First-principles data

crystal & space group & theory & remark & enthalpy of formation [eV per atom] & experimental value \\
\hline
AlO$_6$Pb$_2$Ta & No. 123 & revPBE & doubtful: it includes the strain energy of another functional's geometry & -2.00 & - \\
GeBiSbTe4 & R3m, No. 160 & rVV10 & - & -0.01 & - \\
Al$_2$NP & No. 156 & DFT (PBE) & - & -0.69 & - \\
L12 LaTl$_3$ & - & DFT-LDA & doubtful: it includes the strain energy of another functional's geometry & -0.43 & formation enthalpy -181 kJ/mol, or -0.468 eV/atom (AuCu3 type, 298 K, calorimetry) \\
C$_2$HfSi & No. 156 & DFT-LDA & doubtful: it includes the strain energy of another functional's geometry & -0.08 & - \\
CoPtPdAg & Pmmm & DFT (PBE) & - & 0.13 & - \\
YSc3AlN5 & I4mm & MACE-MPA-0 (machine-learned potential) & - & -1.63 & - \\
S$_2$TaTe$_2$W & No. 187 & revTPSS & doubtful: it includes the strain energy of another functional's geometry & -0.57 & - \\
GaAlTe3 & Imma & optB88-vdW & - & -0.24 & - \\
SbO2 & P42/mnm & rVV10 & doubtful: it includes the strain energy of another functional's geometry & -1.35 & SbO2 (phase not stated): formation enthalpy -447.99 kJ/mol (298 K) \\
LiMn$_2$Te$_4$ & No. 227 & DFT (PBE) & - & -0.35 & - \\
C$_3$Pb$_3$Si$_2$ & No. 6 & PBE+D3 & doubtful: it includes the strain energy of another functional's geometry & 0.80 & - \\